{"formula": "Ag₂HgSnSeS₃", "sg": "Cm", "xc": "r2SCAN+rVV10", "root mean square displacement (RMSD) of S along the crystallographic a axis at 298 K [Å]": 0.168, "rms vibrational amplitude of S in the b direction at 298 K [Å]": 0.156, "rms thermal displacement of S atoms parallel to c at 298 K [Å]": 0.152}
{"formula": "ScHfZrRh", "sg": "P4mm", "xc": "r2SCAN", "number of electrons outside the atoms per formula unit": 0.08}
{"formula": "Zr₃CoP₂", "sg": "P2₁/m", "xc": "r2SCAN", "E_f [eV per atom]": -1.2}
{"formula": "Bi₂Sn₂O₇(110) on a BeSe(110) substrate", "xc": "r2SCAN+rVV10 with HSE06 band edges", "VBO (Bi₂Sn₂O₇ relative to BeSe) [eV]": -1.87, "CBO (Bi₂Sn₂O₇ relative to BeSe) [eV]": -1.83}
{"formula": "Bi2In2Se5", "sg": "P-3m1", "xc": "r2SCAN+SOC", "remark": "The undoped crystal's own electrons and holes change the coefficient by 10 μV/K or more up to 10²⁰ per cm³ at 300 K, up to 10²¹ at 600 K and up to 10²¹ at 900 K, and the second set's often at heavier doping and lower temperature too. Those values, of which some even have their sign reversed, hang on the overlap, and on giving electrons and holes the same relaxation time. r2SCAN can close a real gap. HSE06 gives these bands no gap", "undoped Seebeck coefficient at 600 K [uV/K]": 4, "undoped Seebeck coefficient at 900 K [uV/K]": -3}
{"formula": "Ni2GaO4", "sg": "Fd-3m", "xc": "r2SCAN+U", "real part of the relative permittivity at 633 nm": -0.55, "ε″(633 nm)": 0.69}
{"formula": "CuTiTe₂", "sg": "P2₁/m", "xc": "r2SCAN+SOC", "MCA constant [MJ/m³]": 0.013, "magnetocrystalline anisotropy energy [meV per magnetic atom]": 0.0078}
{"formula": "BiTeCl on WTe2", "xc": "r2SCAN+rVV10 with HSE06 band edges", "remark": "unreliable, as it has next to no gap", "CBO (BiTeCl relative to WTe₂) [eV]": -2.185}
{"formula": "LaNi12", "sg": "I4/mmm", "xc": "r2SCAN+SOC", "orbital moment μ_L of La for spins parallel to the c axis [μB]": -0.011, "orbital moment μ_L of La for spins parallel to the a axis [μB]": -0.010}
{"formula": "Bi₂O₂Se(112) on a Ba₂HfS₄(110) substrate", "xc": "r2SCAN+rVV10 with HSE06 band edges", "CBO (Bi₂O₂Se relative to Ba₂HfS₄) [eV]": -0.62}
{"formula": "3C-silicon carbide", "sg": "F4̄3m", "case": "Bᵢ", "xc": "HSE06", "remark": "further charges may be stable", "0–0 transition energy for hole capture starting from charge state +2 [eV]": 1.40, "relaxation energy E_rel (hole capture, initial charge +2) [eV]": 0.78, "peak photon energy emitted if hole capture by the +2 charge state is radiative [eV]": 0.62}
{"formula": "AgZn2GaO4", "sg": "I-42m", "case": "Mg on Ga's site, in equilibrium with the phases into which the crystal would decompose", "xc": "r2SCAN with HSE06 band edges", "remark": "further charges may be stable", "E_form (E_F at midgap) [eV]": 1.23}
{"formula": "monoclinic Ge2TeSe", "sg": "Pm", "case": "substitutional praseodymium on the germanium site, 1a (0, 0, 0), allowed μ_i giving the lowest defect ΔH_f", "xc": "r2SCAN+rVV10 with HSE06 band edges", "remark": "further charges may be stable", "E_form at the VBM (q = -1) [eV]": 1.95}
{"formula": "LaPd₄Au₂", "sg": "I4/mmm", "case": "Au-197 Mossbauer data", "xc": "r2SCAN", "QS(Au) [mm/s]": -0.83, "V_zz(Au) [×10²¹ V/m²]": -7.84, "η_Q(Au)": 0.00}
{"formula": "VMoRuPt", "sg": "Pmmm", "xc": "r2SCAN", "η_Q(Mo)": 0.11}
{"formula": "TlNp₂Br₆", "sg": "C2/m", "xc": "r2SCAN+rVV10 shifted to the HSE06 gap", "energy at which direct absorption first reaches 10 per micrometre [eV]": 3.00}